Simulation summary

At the r2SCAN level, MgSr3 in P4/mmm, tetragonal shows a bulk modulus B0 of 15 GPa.
At the r2SCAN level, Ca3Be2(HPO4)2(PO4)2·4H2O in P-1 shows a principal component of the electric field gradient at the beryllium site of 0.12 ×10²¹ V/m², an asymmetry parameter of the electric field gradient at Be of 0.41, an abs(CQ) for Be of 0.153 MHz and a position of the highest-frequency peak in the beryllium NQR spectrum of 0.079 MHz.